As1 Bi2 Cl1 Y2 in P3m1, trigonal | vdW-DF-cx | mean density of states in a window of roughly ±0.4 eV centred on E_F: 0.665 states/eV per atom
Ge1 Ni2 Pt1 Si2 in Pm, monoclinic, with the lattice vectors of CoNi2GeSi2 | DFT (PBEsol) | mean density of states in a window of roughly ±0.4 eV centred on E_F: 0.258 states/eV per atom
Ge2SbInTe5 in P3m1, -1.2% biaxial strain in the (0001) plane | rVV10 | mean density of states in a window of roughly ±0.4 eV centred on E_F: 0.284 states/eV per atom | strain energy: 1.841 meV/atom | mean in-plane normal stress in the tension-positive convention: -0.762 GPa
Ag1 Al1 Cd2 Te4 in Pmm2, orthorhombic | DFT (PBEsol) | mean density of states in a window of roughly ±0.4 eV centred on E_F: 0.044 states/eV per atom
Cs1 Na1 O12 Os4 in I-4m2, tetragonal | DFT (PBE) | mean density of states in a window of roughly ±0.4 eV centred on E_F: 0.540 states/eV per atom
C2 Hf5 N4 Nb1 in P-3m1, trigonal | DFT (r2SCAN) | mean density of states in a window of roughly ±0.4 eV centred on E_F: 0.278 states/eV per atom
O4 Ti1 W1 in Pmmm, orthorhombic, under biaxial strain of +3% in the (100) plane | DFT (PBEsol) | mean density of states in a window of roughly ±0.4 eV centred on E_F: 0.413 states/eV per atom | strain energy: 24.10 meV/atom | mean in-plane normal stress in the tension-positive convention: 12.03 GPa
Ca1 Ga1 Pt1 in Pnma, orthorhombic, ε_[100] = +1%, uniaxial | DFT (PBEsol) | mean density of states in a window of roughly ±0.4 eV centred on E_F: 0.536 states/eV per atom | strain energy: 0.561 meV/atom | tension-positive uniaxial stress: 0.775 GPa
Al4 In2 N3 Sb3 in P3m1, trigonal, with the lattice vectors of Ga2Al4N3Sb3 | rVV10 | mean density of states in a window of roughly ±0.4 eV centred on E_F: 0.281 states/eV per atom
W3MoSe3Te5 in Pm | PBE+D3(BJ) | mean density of states in a window of roughly ±0.4 eV centred on E_F: 0.298 states/eV per atom
Al3 B3 N4 Sb2 in Amm2, orthorhombic | vdW-DF-cx | mean density of states in a window of roughly ±0.4 eV centred on E_F: 0.222 states/eV per atom
C2 Si1 Ta1 in Pm, monoclinic | DFT (r2SCAN) | mean density of states in a window of roughly ±0.4 eV centred on E_F: 0.322 states/eV per atom
Mo4 P6 Ta1 W1 in Pmm2, orthorhombic, under biaxial strain of -1.6% in the (010) plane | DFT (PBEsol) | mean density of states in a window of roughly ±0.4 eV centred on E_F: 0.386 states/eV per atom | strain energy: 9.172 meV/atom | mean in-plane normal stress in the tension-positive convention: -6.464 GPa
Fe7Co6Ni in P2/m | DFT (r2SCAN) | mean density of states in a window of roughly ±0.4 eV centred on E_F: 0.525 states/eV per atom | spin polarization near E_F: -49.88 % | maximum atom-resolved spin moment: 3.102 Bohr magnetons
Fe3Co3S8 in R-3m, +3% biaxial strain in the (0001) plane | DFT (PBE) (remark: doubtful) | mean density of states in a window of roughly ±0.4 eV centred on E_F: 0.923 states/eV per atom | spin polarization near E_F: -27.76 % | maximum atom-resolved spin moment: 1.623 Bohr magnetons | strain energy: 13.53 meV/atom | mean in-plane normal stress in the tension-positive convention: 4.791 GPa
Co1 Cu2 Ni3 Sn6 in P-3m1, trigonal | DFT (PBE) | mean density of states in a window of roughly ±0.4 eV centred on E_F: 0.574 states/eV per atom